Compound; System; Method; Remark; ETS relative to the separated reactants [eV]; Activation energy Ea referenced to the adsorbed state [eV]; Reaction energy from the separated reactants to the adsorbed products [eV]; E(separated products) − E(separated reactants) [eV]
amorphous SiO₂ with 4.1×10¹⁴ OH/cm²; "reaction [C2H3O2]* + Hf(OtBu)4 → OtBu* + [C2H3O2]Hf(OtBu)3 (Hf(OtBu)4 = tetrakis(tert-butoxo)hafnium) at a full inhibitor layer of acetic acid (bound by AcOH + OH* → C2H3O2* + H2O; 3.4 per nm²), less one molecule per cell,, simulation cell cross-section 1.45 nm²"; optB88-vdW//r2SCAN+rVV10; "not checked against measurements; one patch of a glass that a learned potential made; the slab has a lower form"; -0.60; 0.85; -0.79; -0.57